Within HSE06, CdBeZn2S4 (P3m1) is found to have a density of 3.987 g/cm³, a mean distance to the nearest neighbour of 2.280 Å, a lattice constant a of 3.799 Å, a lattice constant c of 12.68 Å and a mean distance from the Cd site to its 4 nearest neighbours of 2.486 Å.
Within HSE06, cubic Mg₄Se₃O (P4̄3m, no. 215) (in the unit cell of Mg₄Te₃O) is found to have a lowest optical phonon at the zone centre (negative if imaginary) of 101.2 cm⁻¹.
Within r²SCAN, SnMoTe4 (P-6m2) (remark: doubtful: it includes the strain energy of another functional's geometry) is found to have a formation energy of -0.06 eV per atom.
trigonal InGa₃PSb₃ (P3m1, no. 156) was studied in HSE06 (remark: without LO-TO splitting), where its highest zone-center phonon frequency equals 321 cm⁻¹.